Calculated properties

La₂Rh₃C₂ (space group P1, #1), spin-restricted by r2SCAN meta-GGA => mass per unit volume 8.52 g/cm^3, cohesive energy 6.15 eV/atom, D(EF) 0.316 per eV per atom
Ta₆GeBi (space group P4/nmm, #129) by r2SCAN meta-GGA => mass per unit volume 14.65 g/cm^3, energy above the lowest-energy combination of other phases 67 meV/atom, cohesive energy 6.84 eV/atom, D(EF) 0.60 per eV per atom
GaZr2MoN5 (space group P1) by r2SCAN meta-GGA => mass per unit volume 6.27 g/cm^3, energy above the lowest-energy combination of other phases 35 meV/atom, cohesive energy 6.06 eV/atom, D(EF) 0.03 per eV per atom
FeRuP (space group Pnma) by r2SCAN meta-GGA => mass per unit volume 8.00 g/cm^3, cohesive energy 5.20 eV/atom, D(EF) 0.194 per eV per atom
ZrWO4 (space group Imm2) by r2SCAN meta-GGA => mass per unit volume 7.79 g/cm^3, energy above the lowest-energy combination of other phases 130 meV/atom, cohesive energy 6.96 eV/atom, D(EF) 0.07 per eV per atom
Ti₂TcO₆ (space group Pm, #6) by r2SCAN meta-GGA => mass per unit volume 5.02 g/cm^3, cohesive energy 6.39 eV/atom
Ba₂NiRuTe₆ (space group P2₁2₁2, #18) by r2SCAN meta-GGA => mass per unit volume 6.30 g/cm^3, energy above the lowest-energy combination of other phases 69 meV/atom, cohesive energy 3.83 eV/atom, D(EF) 0.22 per eV per atom
Sc₂Mn₃Si (space group C2, #5) by r2SCAN meta-GGA => mass per unit volume 4.76 g/cm^3, energy above the lowest-energy combination of other phases 47 meV/atom, cohesive energy 4.10 eV/atom, D(EF) 0.77 per eV per atom
SrZnAl₂S₅ (space group P2₁, #4) by r2SCAN meta-GGA => mass per unit volume 3.00 g/cm^3, energy above the lowest-energy combination of other phases 94 meV/atom, cohesive energy 4.25 eV/atom
SrMgIn₂O₅ (space group Pnma, #62) by r2SCAN meta-GGA => mass per unit volume 6.27 g/cm^3, energy above the lowest-energy combination of other phases 166 meV/atom, cohesive energy 4.74 eV/atom
hexagonal ZnTe (space group P6₃mc, #186) by r2SCAN+rVV10 => mass per unit volume 5.70 g/cm^3, energy above the lowest-energy combination of other phases 6 meV/atom, cohesive energy 2.62 eV/atom; vs experiment: ZnTe (F-43m): density = 5.7 g/cm³ (300 K), cohesive energy = 2.28 eV per atom (heats of formation)
Pd₃InSi₄ (space group Pm, #6) by r2SCAN meta-GGA => mass per unit volume 6.55 g/cm^3, energy above the lowest-energy combination of other phases 67 meV/atom, cohesive energy 4.52 eV/atom, D(EF) 0.24 per eV per atom
Ag5TiS4 (space group P2/c) by r2SCAN+rVV10 => mass per unit volume 6.18 g/cm^3, cohesive energy 3.75 eV/atom, D(EF) 0.17 per eV per atom
K₈Ag₂MoS₈ (space group P2/c, #13) by r2SCAN meta-GGA => mass per unit volume 2.27 g/cm^3, energy above the lowest-energy combination of other phases 65 meV/atom, cohesive energy 3.22 eV/atom
AuO₂ (space group P2₁/c, #14) by r2SCAN meta-GGA => mass per unit volume 11.26 g/cm^3, cohesive energy 2.90 eV/atom, D(EF) 0.353 per eV per atom
Li₄Ti₅Sb₂Te₅ (space group R3̄m, #166) by r2SCAN meta-GGA => mass per unit volume 5.21 g/cm^3, energy above the lowest-energy combination of other phases 104 meV/atom, cohesive energy 3.68 eV/atom, D(EF) 0.48 per eV per atom
Hf2VN4 (space group P63/mmc) by r2SCAN+rVV10 => mass per unit volume 9.56 g/cm^3, energy above the lowest-energy combination of other phases 77 meV/atom, cohesive energy 6.99 eV/atom, D(EF) 0.48 per eV per atom
Ti5V14O24 (space group P-3m1) by r2SCAN+U => mass per unit volume 4.75 g/cm^3, energy above the lowest-energy combination of other phases 5 meV/atom
NaCuTe (space group F4̄3m, #216) by r2SCAN+rVV10 => mass per unit volume 5.59 g/cm^3, energy above the lowest-energy combination of other phases 95 meV/atom, cohesive energy 3.09 eV/atom
LiSc₂Cr₃O₆(CO₃)₂ (space group P1̄, #2) by r2SCAN meta-GGA => mass per unit volume 3.73 g/cm^3, energy above the lowest-energy combination of other phases 37 meV/atom, cohesive energy 5.95 eV/atom
Mn₄NiRhGaSi (space group Pmm2, #25) by r2SCAN meta-GGA => mass per unit volume 7.74 g/cm^3, energy above the lowest-energy combination of other phases 49 meV/atom, cohesive energy 4.20 eV/atom, D(EF) 0.42 per eV per atom
ThCu₅Sb₃ (space group P2₁/m, #11) by r2SCAN+rVV10 => mass per unit volume 9.00 g/cm^3, energy above the lowest-energy combination of other phases 37 meV/atom, cohesive energy 4.22 eV/atom, D(EF) 0.31 per eV per atom
BaTiP₂ (space group R3̄m, #166) by r2SCAN meta-GGA => mass per unit volume 4.50 g/cm^3, energy above the lowest-energy combination of other phases 186 meV/atom, cohesive energy 4.47 eV/atom, D(EF) 0.21 per eV per atom
BaIn₂BiSb (space group P2/m, #10) by r2SCAN+rVV10 => mass per unit volume 6.43 g/cm^3, cohesive energy 3.16 eV/atom
La4Zn5P (space group P-3m1) by r2SCAN meta-GGA => mass per unit volume 6.43 g/cm^3, energy above the lowest-energy combination of other phases 143 meV/atom, cohesive energy 3.18 eV/atom, D(EF) 0.61 per eV per atom
Ru2P2Se (space group Cmmm) by r2SCAN+rVV10 => mass per unit volume 7.49 g/cm^3, energy above the lowest-energy combination of other phases 338 meV/atom, cohesive energy 4.98 eV/atom, D(EF) 0.65 per eV per atom
Mg3MnScN4 (space group P2/c) by r2SCAN meta-GGA => mass per unit volume 3.55 g/cm^3, energy above the lowest-energy combination of other phases 76 meV/atom, cohesive energy 4.58 eV/atom
RhSbTe (space group Pmn21), no spin by r2SCAN+rVV10 => mass per unit volume 8.52 g/cm^3, cohesive energy 4.27 eV/atom, D(EF) 0.121 per eV per atom; vs experiment: RhSbTe (pyrite type): density = 8.96 g/cm³ (298 K, X-ray density)
SrGePN₃ (space group Ama2, #40) by r2SCAN meta-GGA => mass per unit volume 4.70 g/cm^3, energy above the lowest-energy combination of other phases 207 meV/atom, cohesive energy 4.58 eV/atom
ScRu3Au (space group Pc) by r2SCAN meta-GGA => mass per unit volume 11.54 g/cm^3, energy above the lowest-energy combination of other phases 61 meV/atom, cohesive energy 5.60 eV/atom, D(EF) 0.65 per eV per atom
Ni₇Fe₂₂O₄₀ (space group P2, #3) by r2SCAN+U => mass per unit volume 5.17 g/cm^3, energy above the lowest-energy combination of other phases 25 meV/atom
LaCo2AlO5 (space group P4/n) by r2SCAN+U => mass per unit volume 5.51 g/cm^3, energy above the lowest-energy combination of other phases 197 meV/atom